First-principles data

AlGaNAs (space group Pmm2) (Pmm2 order with 22% unlike pairs) was studied in DFT-r2SCAN, where its density ρ equals 4.802 g/cm^3, its ⟨d_NN⟩ equals 2.109 Å, its a equals 3.560 Å, its unit cell dimension b equals 3.594 Å and its c lattice constant equals 15.05 Å.

CrFe3PtNi (space group Pmm2) (at 2.5 GPa) was studied in DFT-PBEsol (remark: doubtful), where its total magnetic moment per atom equals 0.95 μB per atom.

the La-Bi compound LaBi (space group P4/mmm) was studied in DFT-PBEsol (remark: doubtful), where its DOS near E_F (about ±0.2 eV) equals 0.485 states/eV per atom and its average electron speed at the Fermi level equals 3.600 10⁵ m/s.

W2V2S5Te3 (space group Pm) was studied in PBEsol+DMFT, where its computed electronic band gap equals 0.00 eV.

Within PET-OMat-S (machine-learned potential), Cu₄InSn₂Sb (copper indium tin antimonide) (space group I4/mmm) (remark: without LO-TO splitting) is found to have a highest Γ-point phonon frequency of 164 cm-1.

BaSiV2O8 (space group P-3m1) was studied in DFT-PBEsol, where its ΔH_f equals -2.73 eV per atom.

Within DFT-r2SCAN, the Ca-Cu-Al-Sn compound Ca₂Cu₃AlSn₄ (space group P4̄m2) (same cell size and shape as Ca₂Cu₃AlGe₄) is found to have a DOS near E_F (about ±0.2 eV) of 0.177 states/eV per atom.

Within DFT-PBEsol, Ba₂Ni₂Pd₂Sb₃ (barium nickel palladium antimonide) (space group I4̄m2) is found to have a DOS near E_F (about ±0.2 eV) of 0.588 states/eV per atom, a Hill shear modulus of 28.60 GPa, a VRH Young's modulus of 76.24 GPa, an elastic tensor component C11 of 117.1 GPa, an elastic tensor component C12 of 47.03 GPa and an elastic tensor component C13 of 58.44 GPa.